DFT results

Formula & Symmetry & Case & Method & Average volume per atom [Å3/atom] \\
\hline
ordered PbS0.2Se0.8 & Immm, orthorhombic & +1.2% uniaxial deformation along [001] & r2SCAN & 29.0 \\